{"compound": "hexagonal Nb₄ZrHf₃N₈", "space_group": "P6̄m2, no. 187", "system": "neutral vacant nitrogen site (next to 3 Hf and 3 Nb), 32-site supercell", "method": "r²SCAN", "mean outward shift of the defect site's first shell of neighbours [Å]": 0.004, "largest shift of a host atom [Å]": 0.049}
{"compound": "2H-ZnS", "system": "neutral vacant sulfur site, 36-atom simulation cell, -0.5% equibiaxial strain parallel to (0001)", "method": "GGA-PBE", "mean outward shift of the defect site's first shell of neighbours [Å]": -0.215, "largest shift of a host atom [Å]": 0.522}
{"compound": "orthorhombic Sn₅Ge₁₁", "space_group": "Pmm2, no. 25", "system": "neutral vacant tin site (site 1 of 3), 32-site supercell", "method": "GGA-PBEsol", "mean outward shift of the defect site's first shell of neighbours [Å]": -0.496, "largest shift of a host atom [Å]": 0.589}
{"compound": "trigonal AlGaNP", "space_group": "P3m1, no. 156", "system": "neutral vacant aluminum site (next to 3 N), 36-site supercell", "method": "GGA-PBE", "mean outward shift of the defect site's first shell of neighbours [Å]": 0.773, "largest shift of a host atom [Å]": 0.775}
{"compound": "Ta3MoSe8", "space_group": "P1", "system": "neutral Ta vacancy (site 1 of 3), 24-atom cell", "method": "PBE+D3(BJ)", "mean outward shift of the defect site's first shell of neighbours [Å]": 0.010, "largest shift of a host atom [Å]": 0.105}
{"compound": "half-Heusler BiPtY", "system": "neutral platinum antisite on the yttrium site, 24-site supercell", "method": "r²SCAN", "mean outward shift of the defect site's first shell of neighbours [Å]": -0.086, "largest shift of a host atom [Å]": 0.086}
{"compound": "rhombohedral NiCoSi₄", "space_group": "R3̄m, no. 166", "system": "neutral nickel antisite on the silicon site (10-fold site), 24-site supercell", "method": "GGA-PBEsol", "mean outward shift of the defect site's first shell of neighbours [Å]": -0.007, "largest shift of a host atom [Å]": 0.061}
{"compound": "orthorhombic Sn₂GeSi₇", "space_group": "Imm2, no. 44", "system": "neutral germanium antisite on the silicon site (site 4 of 7), 30-site supercell", "method": "r²SCAN", "mean outward shift of the defect site's first shell of neighbours [Å]": 0.038, "largest shift of a host atom [Å]": 0.040}
{"compound": "LaPd2Sb2", "space_group": "P4/nmm", "system": "neutral Sb vacancy (5-fold site), 30-atom cell", "method": "GGA-PBEsol", "mean outward shift of the defect site's first shell of neighbours [Å]": -0.633, "largest shift of a host atom [Å]": 1.519}
{"compound": "Ga2AlAs3", "space_group": "Cm", "system": "neutral As vacancy (next to 1 Al and 3 Ga), under -1% of biaxial strain in the (001) plane, 30-atom cell", "method": "GGA-PBEsol", "mean outward shift of the defect site's first shell of neighbours [Å]": -0.363, "largest shift of a host atom [Å]": 0.477}
{"compound": "trigonal PbBr₂", "space_group": "P3m1, no. 156", "system": "neutral bromine antisite on the lead site (site 2 of 3), 36-site supercell", "method": "r2SCAN+rVV10", "mean outward shift of the defect site's first shell of neighbours [Å]": 0.090, "largest shift of a host atom [Å]": 0.630}
{"compound": "rhombohedral Pt₃InAgO₈", "space_group": "R3m, no. 160", "system": "neutral vacant oxygen site (site 4 of 4), 26-site supercell", "method": "GGA-PBEsol", "mean outward shift of the defect site's first shell of neighbours [Å]": -0.184, "largest shift of a host atom [Å]": 0.742}
{"compound": "orthorhombic Hf₂SnSiO₈", "space_group": "Immm, no. 71", "system": "neutral tin antisite on the hafnium site, 36-site supercell", "method": "GGA-PBEsol", "mean outward shift of the defect site's first shell of neighbours [Å]": 0.007, "largest shift of a host atom [Å]": 0.029}
{"compound": "trigonal Cd₃SSeTe", "space_group": "P3m1, no. 156", "system": "neutral vacant cadmium site (next to 3 S and 1 Te), 36-site supercell", "method": "r²SCAN", "mean outward shift of the defect site's first shell of neighbours [Å]": -0.036, "largest shift of a host atom [Å]": 0.376}
{"compound": "trigonal Al₄Ga₂PAs₅", "space_group": "P3m1, no. 156", "system": "neutral arsenic antisite on the gallium site (site 1 of 2), 36-site supercell", "method": "GGA-PBEsol", "mean outward shift of the defect site's first shell of neighbours [Å]": 0.132, "largest shift of a host atom [Å]": 0.206}
{"compound": "trigonal Sn₂Si₃C₄Ge", "space_group": "P3m1, no. 156", "system": "neutral vacant carbon site (next to 3 Si and 1 Sn), 40-site supercell", "method": "GGA-PBE", "mean outward shift of the defect site's first shell of neighbours [Å]": -0.058, "largest shift of a host atom [Å]": 0.410}
{"compound": "HfZr2TiO8", "space_group": "P-42m", "system": "neutral O vacancy (3-fold site), 24-atom cell", "method": "GGA-PBEsol", "mean outward shift of the defect site's first shell of neighbours [Å]": -0.008, "largest shift of a host atom [Å]": 0.128}
{"compound": "orthorhombic Cr₂MoSi₆", "space_group": "C222, no. 21", "system": "neutral vacant molybdenum site, 36-site supercell", "method": "GGA-PBEsol", "mean outward shift of the defect site's first shell of neighbours [Å]": -0.085, "largest shift of a host atom [Å]": 0.129}
{"compound": "hexagonal WN", "space_group": "P6₃/mmc, no. 194", "system": "neutral vacant nitrogen site, 32-site supercell", "method": "GGA-PBEsol", "mean outward shift of the defect site's first shell of neighbours [Å]": -0.034, "largest shift of a host atom [Å]": 0.037}
{"compound": "monoclinic Cd₄MgSTe₄", "space_group": "Cm, no. 8", "system": "neutral vacant cadmium site (site 1 of 4), 30-site supercell", "method": "GGA-PBE", "mean outward shift of the defect site's first shell of neighbours [Å]": -0.170, "largest shift of a host atom [Å]": 0.237}
{"compound": "tetragonal SnSi₇Ge₈", "space_group": "I4̄m2, no. 119", "system": "neutral tin antisite on the germanium site (next to 3 Si and 1 Sn), 32-site supercell", "method": "r²SCAN", "mean outward shift of the defect site's first shell of neighbours [Å]": 0.121, "largest shift of a host atom [Å]": 0.125}
{"compound": "rhombohedral ZnCdGe₂O₆", "space_group": "R3, no. 146", "system": "neutral vacant zinc site, 40-site supercell", "method": "GGA-PBEsol", "mean outward shift of the defect site's first shell of neighbours [Å]": 0.103, "largest shift of a host atom [Å]": 0.216}
{"compound": "GaAl5P2As4", "space_group": "Cm", "system": "neutral Al vacancy (site 2 of 3), 36-atom cell", "method": "GGA-PBE", "mean outward shift of the defect site's first shell of neighbours [Å]": -0.057, "largest shift of a host atom [Å]": 0.235}
{"compound": "cubic perovskite SrSiO₃", "system": "neutral vacant oxygen site, 40-site supercell", "method": "r²SCAN", "mean outward shift of the defect site's first shell of neighbours [Å]": 0.041, "largest shift of a host atom [Å]": 0.041}
{"compound": "orthorhombic ZnMg₃F₈", "space_group": "Cmmm, no. 65", "system": "neutral zinc antisite on the magnesium site (site 1 of 2), 24-site supercell", "method": "GGA-PBEsol", "mean outward shift of the defect site's first shell of neighbours [Å]": 0.035, "largest shift of a host atom [Å]": 0.045}
{"compound": "tetragonal Al₂CoRh", "space_group": "P4/mmm, no. 123", "system": "neutral vacant aluminum site, 32-site supercell", "method": "GGA-PBE", "mean outward shift of the defect site's first shell of neighbours [Å]": -0.017, "largest shift of a host atom [Å]": 0.073}
{"compound": "monoclinic AlVLi₂O₄", "space_group": "P2/m, no. 10", "system": "neutral lithium antisite on the aluminum site, 32-site supercell", "method": "GGA-PBE", "mean outward shift of the defect site's first shell of neighbours [Å]": 0.144, "largest shift of a host atom [Å]": 0.173}
{"compound": "monoclinic Al₂Ga₂N₃P", "space_group": "Cm, no. 8", "system": "neutral vacant nitrogen site (site 3 of 3), 32-site supercell", "method": "GGA-PBE", "mean outward shift of the defect site's first shell of neighbours [Å]": 0.001, "largest shift of a host atom [Å]": 0.202}
{"compound": "trigonal Zn₅CdS₆", "space_group": "P3m1, no. 156", "system": "neutral vacant sulfur site (site 1 of 6), 36-site supercell", "method": "GGA-PBE", "mean outward shift of the defect site's first shell of neighbours [Å]": -0.086, "largest shift of a host atom [Å]": 0.746}
{"compound": "monoclinic B₄AlSb₅", "space_group": "Cm, no. 8", "system": "neutral aluminum antisite on the boron site (site 2 of 2), 30-site supercell", "method": "GGA-PBE", "mean outward shift of the defect site's first shell of neighbours [Å]": 0.245, "largest shift of a host atom [Å]": 0.269}
{"compound": "cubic GaIn₃N₄", "space_group": "P4̄3m, no. 215", "system": "neutral gallium antisite on the indium site, 32-site supercell", "method": "GGA-PBEsol", "mean outward shift of the defect site's first shell of neighbours [Å]": -0.161, "largest shift of a host atom [Å]": 0.161}
{"compound": "B1 LiCl", "system": "neutral vacant chlorine site, 54-site supercell", "method": "GGA-PBE", "mean outward shift of the defect site's first shell of neighbours [Å]": -0.025, "largest shift of a host atom [Å]": 0.025}